| formula | symmetry | system | method | remark | (0/-1) charge transition level above the VBM at +2% biaxial strain in the (001) plane [eV] |
|---|---|---|---|---|---|
| alpha-quartz SiO2 | #154 | K-Mg pair (K_i–Mg_Si), ground-state structure at each charge state q | HSE06 | the supercell may bias an open shell's anisotropy; depends on the cell's size; it may have changed its form; not checked against measurements | 2.151 |